compound, space group, functional, remark, ΔHf [eV atom⁻¹]
VNb2TaO8, Pm, DFT (r2SCAN), doubtful: it includes the strain energy of another functional's geometry, -2.9
Fe2MnNiB2, Fmm2, revPBE, doubtful: it includes the strain energy of another functional's geometry, -0.3
HfTi2VSi4, Pmm2, RPBE, doubtful: it includes the strain energy of another functional's geometry, -0.4
LiLa3In4, I4mm, SevenNet-0 (machine-learned potential), -, -0.5